[PBEsol (partly with r2SCAN force constants) + T-matrix and Boltzmann transport] 4H-SiC in P63mc, F on C's site, 4H polytype, hexagonal (h) C site, neutral, 1 unpaired electron, F relaxed off the site, 1e20 defects/cm³ (remark: the same calculation in r2SCAN missed its lab check; leaves out scattering by the defect's spin or reorientation; from a small supercell, whose images affect the defect strongly; rough, as an atom is too loosely held to be harmonic): mean phonon-defect scattering rate from the force-constant change alone (2 THz) = 2.2 ns⁻¹, mean phonon-defect scattering rate from the force-constant change alone (3 THz) = 25 ns⁻¹, mean phonon-defect scattering rate from the force-constant change alone (4 THz) = 340 ns⁻¹, mean phonon-defect scattering rate from the force-constant change alone (6 THz) = 200 ns⁻¹, mean phonon-defect scattering rate from the force-constant change alone (8 THz) = 120 ns⁻¹, mean phonon-defect scattering rate from the force-constant change alone (12 THz) = 110 ns⁻¹